Computed values

Compound & Space group & Functional & Calculated bandgap energy [eV] \\
\hline
GeWO$_5$ & Amm2 & r2SCAN & 0.00 \\